Calculated properties

DFT (r2SCAN) run on vacancy-compensated Ga-doped Pca2₁ Hf₀.₇₅Zr₀.₂₅O₂, Ga on 6.25% of cation sites and vacancies on 1.56% of O sites, stress-free, one quasi-random Hf23Zr7Ga2O63 cell, single domain, axis 1 the long one and 3 along the polarization as counted from fluorite (remark: not checked against measurements) finished: stiffness coefficient C44 = 79 GPa, stiffness coefficient C55 = 65 GPa, stiffness coefficient C66 = 105 GPa
rev-vdW-DF2 run on clean Si(111)-2×2 with adatoms, band of the antisymmetric deformation of SiH3 bonded to Si (2 modes per cell) at the reacting site after the step SiH4(g) → SiH3* + H* (at an adatom and the nearest rest atom (bare Si and bare Si)), 1.5 nm² cell (remark: the product may have lower forms) finished: intensity-weighted average harmonic wavenumber = 901 cm⁻¹
HSE06-D3(BJ)//r2SCAN+rVV10 run on amorphous HfO₂ with 6.7×10¹⁴ F atoms/cm², reaction Hf* + 4 F* + 2 CO(g) → Hf vacancy + HfF4(CO)2(g) at a top Hf atom (originally bonded to 5 F and 1 O), 1.19 nm² cell (remark: not checked against measurements; one patch of a glass that a learned potential made; the surface is metastable, as it has a lower form) finished: energy change of the overall reaction per etched atom = 3.43 eV
r2SCAN with a full core hole run on amorphous In-Ga-Zn oxide (In:Ga:Zn = 3:1:1), O atom (neighbours In at 2.03 Å (which has 6 O), In at 2.06 Å (6 O), In at 2.09 Å (6 O)), defect-free, quenched sample 2, 1 eV broadening, energy scale calibrated to ZnO's measured peak (remark: such values missed their lab check; a learned potential made the glass) finished: oxygen K-edge photoabsorption onset (defined by σ reaching 0.25 Mb) = 531.58 eV, intensity-weighted mean energy of the O K-edge absorption (528–548 eV) = 538.36 eV, E_peak (O K-edge XAS, peak 1 of 2) = 533.5 eV, position of the 2nd of 2 oxygen K-edge absorption peaks = 538.2 eV
RPBE//r2SCAN+rVV10 run on β-ZrF4(-111), reaction ZrCl3* + F* + HCl(g) → ZrCl4* + HF(g) at a top Zr atom (originally bonded to 6 F), 1.80 nm² cell (remark: not checked against measurements; a state may be metastable) finished: energy of reaction for ligand uptake = 1.26 eV
HSE06 on r2SCAN geometries run on amorphous In-Ga-Zn oxide (In:Ga:Zn = 4:1:1), In atom (neighbours O at 2.14, 2.15, 2.18, 2.22 and 2.48 Å; nearest metal Zn at 2.90 Å; 5.97 Å from the defect) at an O vacancy holding one H (charge 0; as H on metal; the missing O was bonded to 3 In and 1 Zn; nearest metals Zn at 1.6 Å, In at 2.1 Å, In at 2.2 Å, In at 3.6 Å and In at 3.6 Å) (remark: a learned potential made the glass; this form is never the stable one in HSE06) finished: local s spin magnetization inside the PAW sphere = 0.019 electrons, atomic p spin population (PAW sphere) = 0.022 electrons, d-orbital spin population in the atom's PAW sphere = 0.012 electrons
PBEsol ΔSCF on r2SCAN+rVV10 geometries run on silanol-terminated SiO₂ (α-cristobalite, (101) face) with 4.9 single ≡Si–OH sites per nm², Hf atom (in HHfI2O; bonded to O and 2 I, and to 2 O of the surface) of the adsorbed product of the step O-HfI3* + H2O → O-HfI2(OH)* + HI (earlier: HfI4 binds at O-H and loses I as HI), coverage 0.61 per nm² (remark: its lab check passed, but had no case like this; its calibration, in a metal, may not carry over; the product may have lower forms; less sure for a transition metal in a compound) finished: binding energy Eb of the hafnium 4f7/2 level with respect to the vacuum level of the surface without adsorbates (calibrated to one measured line) = 22.55 eV
r2SCAN + transition-state theory run on low-density amorphous InGaZnO₄ (4.75 g/cm³) with an O vacancy, 168-atom sample no. 2 (remark: a learned potential made the glass; not checked against measurements) finished: log₁₀(D / cm² s⁻¹) in charge state +2 at 100 °C = -27.0, log₁₀(D / cm² s⁻¹) in charge state +2 at 200 °C = -21.5, log₁₀(D / cm² s⁻¹) in charge state +2 at 300 °C = -18.0, log₁₀(D / cm² s⁻¹) in charge state +2 at 400 °C = -15.4
HSE06 on r2SCAN+rVV10 geometries run on rock salt GaN with Ca on 8.33% of the cation sites and Zr on 8.33% of the cation sites, stress-free, one quasi-random Ga40Ca4Zr4N48 cell (remark: the same calculation in r2SCAN+rVV10 missed its lab check) finished: energy relative to the wurtzite phase = 656.3 meV per formula unit
LAK ΔSCF on r2SCAN geometries run on amorphous In-Ga-Zn oxide (In:Ga:Zn = 1:3:2), O atom (neighbours Ga at 1.85 Å (which has 4 O), Ga at 1.89 Å (4 O), Zn at 1.98 Å (4 O)), defect-free, quenched sample 1 (remark: not checked against measurements; a learned potential made the glass) finished: oxygen 1s core-level binding energy minus its mean value in the film without defects = 0.12 eV
rev-vdW-DF2 run on Si₃H₈ adsorbate on the silicon-terminated (111) face of CoSi₂ already covered by 16.1 additional silicon atoms per square nanometer, 1.12 nm² cell (remark: this method missed its lab check on clean surfaces) finished: adsorption energy (negative values indicate binding) = -0.49 eV, shift in adsorption energy vs. the clean surface (positive if weaker) = 0.03 eV
ωB97X-D3(BJ) run on gaseous TeCl(NEtMe)⁺, doublet, cation of: chloro(ethylmethylamido)tellurium (remark: the ion is at best metastable) finished: d(Te–Cl) = 2.263 Å, d(Te–N) = 1.956 Å, angle between the Te–Cl and Te–N bonds = 99 °
RPBE + a Boltzmann size-effect model run on Ni₂LuGe₂ (I4/mmm, tetragonal), averaged over orientations, single crystal with fully diffuse surfaces (remark: not checked against measurements; its bulk resistivity comes from a calculation that missed its lab check) finished: ρ(295 K) of a square wire, w = h = 5 nm = 51.7 μΩ cm, ρ(295 K) of a square wire, w = h = 10 nm = 39.5 μΩ cm, ρ(295 K) of a square wire, w = h = 20 nm = 33.4 μΩ cm, ρ(295 K) of a square wire, w = h = 50 nm = 29.9 μΩ cm
DFT-PBEsol run on AlRu (Pm3̄m, cubic), step along [011] on the Al-terminated (100) surface, unreconstructed, one layer high, from the vicinal (5 -1 1) surface with terraces 10.5 Å wide, lowest-energy edge termination in PBEsol at midway chemical potentials, whose least coordinated atom is Al with 6 neighbours, stoichiometric, for the Al atom with 13 neighbours within 3.09 Å finished: outward relaxation perpendicular to the vicinal surface relative to the bulk-terminated position = -0.07 Å, mean bond-length relaxation (d − d_bulk)/d_bulk = -1.2 %
DFT (r2SCAN) run on amorphous In-Ga-Zn oxide (In:Ga:Zn = 2:1:3), Zn atom (bonded to 4 O; 3.92 Å from the defect) at an O vacancy holding one H (charge +1; as H on metal; the missing O was bonded to 2 In, 1 Ga and 1 Zn; nearest metals In at 2.1 Å, In at 2.3 Å, Ga at 2.3 Å, Zn at 3.0 Å and Zn at 3.4 Å) (remark: such values missed their lab check; a learned potential made the glass; the sign means little, as η is near 1) finished: zinc-67 quadrupolar coupling C_Q = -17.9 MHz, EFG asymmetry parameter η = 0.96
rev-vdW-DF2 run on reaction Ir(Me-amd)(CO)2* → Ir(Me-amd)(CO)* + CO* on Si-terminated IrSi(011) (axes b < a < c), Me-amd: N,N'-dimethylacetamidinate (remark: this method missed its lab check) finished: forward barrier Ea,fwd, referenced to the adsorbed reactant = 0.63 eV, transition-state energy relative to the gas-phase reactant = -2.93 eV
DFT (r2SCAN) run on Ti at the coincidence interface between Ru(0001) and β-Si₃N₄(0001), most stable interstitial site, one solute atom per 1.58 nm², matched at 25:3 surface cells, rotated by 30°, Si3N4 strained by 2.6% and 2.6% (remark: not checked against measurements; an idealized interface, with no sites tried inside the Si3N4) finished: segregation energy from substitutional solution in bulk ruthenium (negative when the solute is bound) = -1.00 eV
r2SCAN ΔSCF run on BN (F-43m), Si on B's site next to a vacancy of N, charge -2, atom: B with 3 N at 1.57 to 1.62 Å and 1 Si at 1.94 Å, 1.9 Å from the defect (remark: such values missed their lab check, which had only other elements) finished: B 1s core-level binding energy shift from the defect-free crystal = -3.76 eV, initial-state contribution to the B 1s core-level shift relative to the perfect crystal = -3.30 eV, final-state contribution to the B 1s core-level shift relative to the perfect crystal = -0.46 eV
RPBE//r2SCAN+rVV10 run on a-Si₃N₄ with 4.3 NH₂/nm² and 4.3 NH/nm², etch step (*N)3Si(NH2) + HF(g) → (*N)3SiF + NH3(g) (HF replacing NH2), at the Si that starts bonded to N at 1.72, N at 1.75, N at 1.77 and N at 1.77 Å, whose 1.72 Å bond breaks, 1.16 nm² cell (remark: not checked against measurements; one patch of a glass that a learned potential made; one site of one small amorphous model; the surface is metastable, as it has a lower form) finished: adsorption energy ΔE_ads of the unreacted species (more negative = more strongly bound) = -0.65 eV
DFT (r2SCAN) run on AlNi (Pm3̄m, cubic), in biaxial tension in (110), equal strains in the plane, free along its normal finished: stored elastic energy when biaxially strained by 12% = 246.5 meV/atom, stored elastic energy when biaxially strained by 13% = 277.1 meV/atom, stored elastic energy when biaxially strained by 14% = 306.9 meV/atom
r2SCAN on r2SCAN+rVV10 geometries run on pristine Ru(0001), Cl atom (in Cl2Si; bonded to Si) of reacted SiH2Cl2 (split into Cl2Si (on Ru) and 2 × H (on Ru)), coverage 0.99 per nm² (remark: other products may be lower) finished: ground-state q_Bader(Cl) = -0.74 e, Bader charge of Cl with the core hole (hole charge included) = -0.06 e, Bader electrons gained by the adsorbate upon core-hole creation (overestimates the charge transfer) = 0.79
LAK ΔSCF on r2SCAN geometries run on amorphous Ga2O3, O atom (neighbours Ga at 1.87 Å (which has 4 O), Ga at 1.89 Å (5 O), Ga at 1.89 Å (4 O); 3.48 Å from the defect) at an O vacancy holding two H (charge 0; as two H on metals; the missing O was bonded to 3 Ga; nearest metals Ga at 1.6 Å, Ga at 1.8 Å, Ga at 2.7 Å, Ga at 2.8 Å and Ga at 3.4 Å) (remark: not checked against measurements; a learned potential made the glass) finished: oxygen 1s core-level binding energy minus its mean value in the film without defects = 0.97 eV
r2SCAN-D4//ωB97X-D3(BJ) run on dissociative (e,2e) reaction of gas-phase CHI leading to neutral CH and the I⁺ ion (remark: a ground state's spin is unsure) finished: thermochemical reaction threshold ΔE(0 K) = 13.22 eV
RPBE ΔSCF on r2SCAN+rVV10 geometries run on Mo(110), with half a layer of O in threefold hollows (2×1), surface O atom (bonded to 3 Mo, and to Ti of the adsorbate; 0.1 Å above the adsorbate-free surface's top heavy atom; one of 2 alike) beside the adsorbed product of the step Ti(NMe2)4 → Ti(NMe2)3* + NMe2*, coverage 0.89 per nm² (remark: its lab check passed, but had no case like this; the product may have lower forms) finished: oxygen 1s electron binding energy below the Fermi level after calibration against a single experimental peak = 530.70 eV
DFT (r2SCAN) run on HfSiO₄ (I4₁/amd, tetragonal), V_O defect, net spin 0 μB at charge +2 and 1 μB at charge +1 (remark: one charge is never the lowest (negative U); such energies were too low in their lab check) finished: vertical PL energy, conduction band electron captured by the defect at q = +2 = 1.18 eV, vertical optical ionization energy, electron to the conduction band, initial charge state +1 = 5.82 eV, vertical photoluminescence energy for hole capture at charge +1 = 0.18 eV, E_opt (vertical), hole photoionization to the valence band from charge +2 = 4.82 eV
r2SCAN-D4/SMD//B3LYP-D4 run on Ge–Si bond cleavage in GeH₂(SiH₃)-SiH₃ (a cluster model of SiGe) by OH⁻ in aqueous solution, 3 further explicit waters, etchant at 1 mol/L, direct path with no adduct (remark: this method missed its lab check) finished: Gibbs free energy of the reactant complex relative to the separated reactants at 25 °C = 33.8 kJ mol⁻¹, free energy at 25 °C of the bond-cleaved intermediate with a new group on the centre, relative to the isolated reactants = 110.6 kJ mol⁻¹, Gibbs free energy of the second transition state (H transfer) relative to the separated reactants at 25 °C = 109.1 kJ mol⁻¹, free energy of the product complex with respect to the isolated reactants at 25 °C = 29.5 kJ mol⁻¹
optB88-vdW//rev-vdW-DF2 run on reaction Mo(N(CH3)2)4* → Mo(N(CH3)2)3* + N(CH3)2* on Si-terminated tetragonal MoSi2(112) precovered with 15.7 Si per nm², 1.65 nm² cell (remark: the same calculation in rev-vdW-DF2 missed its lab check on clean surfaces' barriers; the barrier may be too high, as the path starts above the reactants' lowest state; the search may have missed a lower arrangement of the layer; the layer is metastable; the clean surface's value is doubtful; the clean surface's cell may differ in width; it binds differently on the clean surface) finished: ETS(covered) − ETS(clean), both relative to the gas phase = -0.91 eV
ωB97M-V//ωB97X-D3(BJ) run on gaseous WCl4(NCO), name: tetrachloro(isocyanato)tungsten (remark: not checked against measurements) finished: adiabatic ionization potential = 8.56 eV
ωB97M-V//ωB97X-D3(BJ) run on electron-impact ion-pair formation from gas-phase AsFCl giving AsF⁺ and Cl⁻ (remark: not checked against measurements) finished: thermochemical reaction threshold ΔE(0 K) = 8.97 eV
HSE06 on r2SCAN geometries run on amorphous GaZnO_x (Ga/Zn = 5/1), Ga atom (neighbours O at 1.82, 1.84, 1.84 and 1.85 Å; nearest metal Ga at 2.80 Å; 4.08 Å from the defect) at an O vacancy (charge +1; the missing O was bonded to 3 Ga and 1 Zn; nearest metals Ga at 1.6 Å, Zn at 2.2 Å, Ga at 2.5 Å, Ga at 2.5 Å and Ga at 3.2 Å) (remark: not checked against measurements; a learned potential made the glass; this method's Ga and In couplings were 30 to 70% too small in two measured radicals; the isotropic part lacks core polarization; this form is never the stable one in HSE06) finished: isotropic hyperfine coupling a_iso of gallium-69 = 136 MHz, ⁶⁹Ga principal HFCC (smallest in magnitude) = 131 MHz, ⁶⁹Ga HFC tensor principal value of intermediate magnitude = 131 MHz, ⁶⁹Ga hyperfine principal value (largest in magnitude) = 144 MHz
RPBE on rescaled r2SCAN geometries run on Ta2AlC (P63/mmc), H trapped at a vacancy of C, H next to 6 Ta (remark: not checked against measurements) finished: interstitial H–vacancy binding energy without zero-point correction (positive = attractive) = 0.90 eV, energy released when the vacancy captures an interstitial H atom (positive if exothermic, with r²SCAN zero-point correction) = 0.93 eV
RPBE run on Cu (Fm3̄m, cubic), exchange of a solute V atom with a neighboring Cu vacancy, 2.53 Å jump with fractional vector 0, 0.5, 0.5 (remark: not checked against measurements; sensitive to the k-points; not relaxed in its magnetic state) finished: migration barrier = 0.54 eV